First-principles data

## Sc₂ZrCo (Cmcm, no. 63)
r2SCAN meta-GGA results
magnetic moment: 0.00 μB/atom

## Y₂FeSbO₇ (Imma, no. 74)
r2SCAN meta-GGA results
magnetic moment: 0.00 μB/atom

## ZnZrN₂ (I4₁/amd, no. 141)
r2SCAN meta-GGA results
magnetic moment: 0.00 μB/atom

## Er₄Ni₃Ge (Pmm2, no. 25)
r2SCAN meta-GGA results
remark: 4f moments left out
magnetic moment: 0.00 μB/atom

## orthorhombic Cu₂GeSe₃ (Imm2, no. 44)
r2SCAN meta-GGA results
magnetic moment: 0.00 μB/atom

## ordered Cd₀.₀₆₂₅Zn₁.₉₃₇₅OSe (C2, no. 5)
r2SCANh results
magnetic moment: 0.00 μB/atom

## Ba₂Ta₂O₇ (Cmcm, no. 63)
HSE06 hybrid DFT results
magnetic moment: 0.00 μB/atom

## La₃Nb₈O₂₄ (C2/m, no. 12)
r2SCAN meta-GGA results
magnetic moment: 0.00 μB/atom

## CaTi₂SnO₆ (Pmc2₁, no. 26)
HSE06 hybrid DFT results
magnetic moment: 0.00 μB/atom

## SrBi₂Nb₂O₉ (Cmc2₁, no. 36)
HSE06 hybrid DFT results
magnetic moment: 0.00 μB/atom

## Sr₂SiS₄ (Pnma, no. 62)
r2SCAN meta-GGA results
magnetic moment: 0.00 μB/atom

## TmAgW₂O₈ (P2/c, no. 13)
HSE06 hybrid DFT results
remark: 4f moments left out
magnetic moment: 0.00 μB/atom